Computed values

Crystal  Symmetry  System  Theory  Remark  Result
RbLaSn2O6  P4/mmm  -  vdW-DF  -  computed E_gap 0.86 eV
WVS2Se2  P-6m2  Bi_Se, substitution level 1/8  PBE+D3(BJ)  -  average DOS within approximately ±0.4 eV of the Fermi level 0.377 states/eV per atom; spin polarisation near the Fermi level -2.65 %; highest spin magnetic moment among all atomic sites 0.183 Bohr magnetons
In2GaAlO6  R3  Zn substituting for Ga, 1 in 4  PBE  doubtful  total spin magnetic moment of the cell 1 Bohr magnetons
ordered SnS0.5Se0.5(11-20) slab  R-3m  8.3 Å thin film  HSE06@PBE  -  electron affinity 3.60 eV
In5GaSe6  Cm  2D form, 1L nanosheet  LDA  doubtful  electron affinity 4.43 eV
Zn2CdS3  Cmc21  -  LDA  -  formation energy referenced to the P63mc phases of ZnS and CdS 5.536 meV/atom
2H-SiC(10-10) slab  -  hydrogen-terminated film, 8.0 Å thick  PBE  -  electron affinity 1.99 eV
ordered Sr0.25Ca0.75O(11-20) slab  R-3m  8.6 Å thin film  PBEsol  -  ionization potential (IP) 3.41 eV